Crystal & Case & Theory & Remark & Result \\
\hline
H-terminated Si(111) with one H per top-layer Si atom & etch step (*Si)2SiH2 + H(g) → (*Si)SiH3 + *Si• (H• breaking the Si-Si back bond; once the site has reacted with 1 H2), cell area 1.15 nm² & r²SCAN+rVV10 & this method missed its lab check on barriers; no saddle was found; semilocal DFT tends to lower or remove radicals' barriers & activation energy from the initial state 0.00 eV \\
OH-terminated α-cristobalite SiO2(101) with 4.9 OH nm⁻² as single silanols & reaction O-H* + SiHCl3 → O-SiCl3* + H2 (first ligand exchange), simulation cell of area 1.63 nm² & r²SCAN+rVV10 & this method missed its lab check on barriers & E_act (adsorbed reactants → TS) 1.45 eV; saddle-point energy relative to the reactant asymptote 1.02 eV; reverse activation energy relative to the adsorbed products 2.34 eV; overall energy barrier including desorption (largest rise from any state to a subsequent one) 1.45 eV \\